Calculations on a polar o-phase (Pca21) Hf0.5Zr0.5O2 (011) film with 8 layers of metal ions and vacuum on both sides (Ps along c, interleaved Hf and Zr atomic layers, nothing adsorbed) with one-shot HSE06 on r2SCAN+rVV10 orbitals and geometries (remark: not checked against measurements) yield an energy of the crystal that it was cut from relative to the bulk monoclinic (P21/c) phase of 66.1 meV per cation. Calculations on a freestanding (111)-oriented cubic Fm-3m HfO2 thin film with a thickness of 5 cation layers (1 HF adsorbed on each surface per 44 Å² cell) with one-shot HSE06 on r2SCAN+rVV10 orbitals and geometries (remark: not checked against measurements) yield an energy of the crystal that it was cut from relative to the bulk monoclinic (P21/c) phase of 238.1 meV per cation.